rhombohedral BaO₃Ti, Cr interstitial defect (Crᵢ) by G0W0 from r²SCAN + r²SCAN relaxation energies (remark: a lower state may be missing; less sure for a partly filled d or f shell; an unsure finite-size correction; the carriers may be the host's own; a charge may not be stable; the host's gap is unsure; not converged with the cell's size; not checked against measurements) => transition level above valence band (+6/+5) 0.22 eV
non-crystalline HfO₂ with 6.7 surface OH groups per square nanometer, reaction HfCp2Me2 → Hf(C5H5)2Me* + Me* (HfCp2Me2 = bis(cyclopentadienyl)dimethylhafnium), 1.19 nm² cell by r²SCAN+rVV10 (remark: one patch of a glass that a learned potential made) => length of the new Hf-O bond in the product 2.09 Å, length of the new C-Hf bond in the product 2.32 Å
InGaZnO₄ with an amorphous structure, O atom (bonded to 2 In, 1 Ga and 1 Zn; 2.95 Å from the defect) at an O vacancy holding one H (charge +1; as H on metal; the missing O was bonded to 1 In, 1 Ga and 1 Zn; nearest metals Ga at 1.7 Å, Zn at 2.1 Å, In at 2.3 Å, Zn at 2.8 Å and Zn at 3.0 Å) by HSE06 on r²SCAN geometries (remark: such values missed their lab check; a learned potential made the glass) => quadrupole coupling C_Q of ¹⁷O 3.51 MHz
Ru in place of one Rh atom 2.2 Å below the stepped Rh(211) surface by BEEF-vdW on rescaled rev-vdW-DF2 geometries (remark: the same calculation in rev-vdW-DF2 missed its lab check on pure metals) => substitution energy (Ru taken from solid Ru, Rh returned to solid Rh) 0.02 eV, segregation energy (from the like site 4.5 Å deep, negative if this site is favored) -0.03 eV